Calculated properties

According to PBEsol, Mg₂In₃MnS₈ (#166) has a volume of 21 Å³/atom.

According to MACE-MPA-0 (machine-learned potential), Mo₃As (#223) has a volume of 15 Å³/atom.